Computed values

| Compound | Symmetry | System | Functional | Remark | Result |
|---|---|---|---|---|---|
| Ti3Al | P63/mmc | Nb substituting for Al, 1 in 6 | HSE06 | doubtful: it includes the strain energy of another functional's geometry | ΔE_sub 1.9 eV |
| HfTi3C2N2 | P4/mmm | neutral V_Ti defect (next to 2 C and 4 N), calculated in a cell of 32 atoms | r2SCAN | - | average outward relaxation of the first-neighbor shell around the defect 0.122 angstrom; largest host-atom relaxation distance 0.129 angstrom |
| Ba2ScHfO6 | Fm-3m | - | BLYP | - | electronic density of states near the Fermi level (within about 0.4 eV) 0.720 states/eV per atom |
| Mg3Hf2 | R-3m | (11-20)-oriented surface, 11.1-Å-thick slab | MS0 | - | E_vac − E_F 3.3 eV |
| β-Ti3Au | Pm-3n | Zr_Au defect, 25% Zr doping | rSCAN | - | electronic density of states near the Fermi level (within about 0.4 eV) 1.223 states/eV per atom |
| KNaTl2O2 | Cm | - | HSE06 | - | unit-cell edge length a 12.93 angstrom; lattice constant b 3.573 angstrom; lattice constant c 6.091 angstrom; calculated density 6.179 g/cm³; nearest-neighbor distance averaged over all atoms 2.398 angstrom; conventional-cell β 106.1 degrees |
| FeSn4 | P4/mcc | (101)-oriented surface, 6.4-Å-thick slab | PBEsol | - | electronic density of states near the Fermi level (within about 0.2 eV) 0.540 states/eV per atom; spin polarization near E_F 5.05 %; largest local magnetic moment (spin contribution) 1.882 Bohr magnetons |
| BaRh2In5 | - | (010) slab, ~8 Å thick, indexed on the ordered crystal's axes, outermost In replaced by Ga | r2SCAN | - | electronic density of states near the Fermi level (within about 0.2 eV) 0.464 states/eV per atom |
| Sb2Se2Te | R3m | Ni substituting for Sb (next to 3 Se and 3 Te), 1 in 14 | mBEEF | doubtful: the moment doesn't fit the electron count, so bands are partly filled on this k-mesh | theoretical widest band gap in the vicinity of the Fermi level 0.553 eV; theoretical energy gap between occupied and unoccupied states 0.000 eV |
| Pb4SSeTe2 | C2/m | (010)-oriented surface, 8.8-Å-thick slab | PBEsol | - | theoretical energy gap 1.0 eV |
| In2Sn7 | P-31m | (10-11) surface, 8.5 Å film | PBEsol | - | surface formation energy 0.5 J m⁻² |
| LaTe2S | Cmcm | 2D sheet, layer count 2 | rVV10 | doubtful | E_vac − E_F 5.0 eV |
| AuAg4 | - | (10-11) slab, roughly 10 Å in thickness, a {733} face of the cubic parent, outermost silver substituted with indium | PBEsol | - | electronic density of states near the Fermi level (within about 0.2 eV) 0.331 states/eV per atom |
| ScCu5 | F-43m | Ti_Sc defect, 1 out of 4 | optPBE-vdW | - | electronic density of states near the Fermi level (within about 0.4 eV) 0.547 states/eV per atom |
| Fe10B4GaGe | I422 | - | PBEsol | - | mean atomic volume 10 Å^3/atom |
| NbVMo2Pt8 | Fmmm | - | LDA | doubtful: it includes the strain energy of another functional's geometry | mixing enthalpy with respect to Pmmm NbMoPt4 and Pmmm VMoPt4 -0.795 meV per atom |
| rocksalt SnSe | - | Y_Sn defect, 1 out of 16 | r²SCAN+SOC | doubtful | ΔE_sub -3.4 eV |
| La4Ag2O | I4/mmm | neutral H interstitial, 35-atom cell | r²SCAN+rVV10+SOC | - | electronic density of states near the Fermi level (within about 0.4 eV) 0.791 states/eV per atom |
| LaYFe2CGe2 | Cm | (010)-oriented surface, 6.0-Å-thick slab | PBEsol | - | magnetization M 0.2 μB/atom |
| α-TeO2 | P41212 | P substituting for O, 12.5% P | r2SCAN | - | unit-cell edge length a 4.959 angstrom; lattice constant c 7.981 angstrom; average bond length at the dopant site (2 nearest neighbors) 2.575 angstrom; ΔV/V (per-atom volumes) 7.884 % |
| Sn3Ge5Se8 | Cm | - | r²SCAN+rVV10 | - | calculated density 5.610 g/cm³; nearest-neighbor distance averaged over all atoms 2.589 angstrom; unit-cell edge length a 9.078 angstrom; lattice constant b 7.851 angstrom; lattice constant c 11.22 angstrom; conventional-cell β 90.15 degrees |
| Sr5CaZn6 | Cmmm | (010)-oriented surface, 8.0-Å-thick slab | HISS | - | theoretical energy gap 0.0 eV |
| Mn3Al2B2 | Cmmm | (100) surface, 4.3 Å film | mTASK | doubtful | E_vac − E_F 3.8 eV |
| HfZr2 | P6/mmm | - | HISS | - | electronic density of states near the Fermi level (within about 0.2 eV) 0.476 states/eV per atom; average Fermi velocity 3.792 10⁵ m/s |